Within HSE06, polar orthorhombic (Pca21) HfO2 with Ce on 9.38% of the cation sites (stress-free, one quasi-random Hf29Ce3O64 cell) is found to have a mean static permittivity (at fixed strain) of 22.7, a static permittivity along the long axis a (at fixed strain) of 19.7, a static permittivity along b (at fixed strain) of 24.2 and a static permittivity along the polar axis c (at fixed strain) of 24.2.